First-principles data

r²SCAN with HSE06 band edges predicts that Mg on Cu's site in ErCuS2 [Pnma] (in the growth that favours it most) has a formation energy with Fermi level in mid gap of 1.13 eV.

r²SCAN+rVV10 with HSE06 band edges gives antisite S on the W sublattice in MoS4W [Amm2] (under the most favorable growth conditions for the defect) a formation energy with Fermi level at valence band top (charge +1) of 3.54 eV, a formation energy with Fermi level at valence band top (charge 0) of 3.43 eV, a formation energy with Fermi level at valence band top (charge -1) of 4.14 eV, a formation energy with Fermi level at valence band top (charge -2) of 5.44 eV and a formation energy with Fermi level at valence band top (charge -3) of 7.48 eV.